First-principles data

At the DFT (r2SCAN) level, FePd3Au2 [Cmmm] shows a minimum Fe–Pd interatomic distance of 2.64 Å and a minimum Pd–Au interatomic distance of 2.69 Å.
At the r2SCAN+U level, Rb3CeBr6 [P2_1/c] shows a minimum Ce–Br interatomic distance of 2.92 Å and a minimum Rb–Br interatomic distance of 3.35 Å.